Y$_{5}$Cu$_{2}$Bi (space group I4/mcm, #140) by DFT (r2SCAN) → unscreened Drude plasma energy 2.12 eV, minimum unscreened plasma energy over polarizations 1.98 eV, lowest bulk plasmon energy 13.06 eV, localized surface plasmon resonance quality factor −ε$_{1}$/ε$_{2}$ at 633 nm 0.35, solar-weighted absorptance of an optically thick sample 47 %, visible transmittance T$_{vis}$ at a film thickness of 10 nm 45 %
B2 TbTl by DFT (r2SCAN) → unscreened Drude plasma energy 4.20 eV, lowest bulk plasmon energy 4.60 eV, transparency bandwidth above the plasmon resonance 0.00 eV, localized surface plasmon resonance quality factor −ε$_{1}$/ε$_{2}$ at 633 nm 0.23, solar-weighted absorptance of an optically thick sample 37 %, visible transmittance T$_{vis}$ at a film thickness of 10 nm 19 %
ScPd$_{6}$Cu (space group P4/mmm, #123) by DFT (r2SCAN) → unscreened Drude plasma energy 4.57 eV, minimum unscreened plasma energy over polarizations 4.26 eV, lowest bulk plasmon energy 8.71 eV, solar-weighted absorptance of an optically thick sample 37 %, visible transmittance T$_{vis}$ at a film thickness of 10 nm 18 %, width of the hyperbolic frequency range 0.00 eV
Mg2Al3Si2 (space group C2/m) by DFT (r2SCAN) → unscreened Drude plasma energy 6.49 eV, minimum unscreened plasma energy over polarizations 5.13 eV, lowest bulk plasmon energy 15.47 eV, localized surface plasmon resonance quality factor −ε$_{1}$/ε$_{2}$ at 633 nm 0.53, solar-weighted absorptance of an optically thick sample 27 %, visible transmittance T$_{vis}$ at a film thickness of 10 nm 12 %
Ca$_{2}$Ni$_{4}$Ga$_{3}$Sn (space group P$\bar{4}$m2, #115) by DFT (r2SCAN) → unscreened Drude plasma energy 4.41 eV, minimum unscreened plasma energy over polarizations 3.33 eV, lowest bulk plasmon energy 13.32 eV, localized surface plasmon resonance quality factor −ε$_{1}$/ε$_{2}$ at 633 nm 0.79, solar-weighted absorptance of an optically thick sample 33 %, visible transmittance T$_{vis}$ at a film thickness of 10 nm 34 %
Ta4AlGeC2 (space group P-6m2) by DFT (r2SCAN) → unscreened Drude plasma energy 4.58 eV, minimum unscreened plasma energy over polarizations 2.10 eV, lowest bulk plasmon energy 21.52 eV, localized surface plasmon resonance quality factor −ε$_{1}$/ε$_{2}$ at 633 nm 0.12, solar-weighted absorptance of an optically thick sample 43 %, visible transmittance T$_{vis}$ at a film thickness of 10 nm 30 %
Ta$_{14}$NbW (space group Cmmm, #65) by DFT (r2SCAN) → unscreened Drude plasma energy 6.88 eV, minimum unscreened plasma energy over polarizations 5.87 eV, lowest bulk plasmon energy 22.24 eV, localized surface plasmon resonance quality factor −ε$_{1}$/ε$_{2}$ at 633 nm 0.38, solar-weighted absorptance of an optically thick sample 32 %, visible transmittance T$_{vis}$ at a film thickness of 10 nm 40 %
CuAgIn$_{4}$ (space group I4/mcm, #140) by DFT (r2SCAN) → unscreened Drude plasma energy 6.63 eV, minimum unscreened plasma energy over polarizations 6.34 eV, lowest bulk plasmon energy 11.20 eV, localized surface plasmon resonance quality factor −ε$_{1}$/ε$_{2}$ at 633 nm 1.1, solar-weighted absorptance of an optically thick sample 19 %, visible transmittance T$_{vis}$ at a film thickness of 10 nm 14 %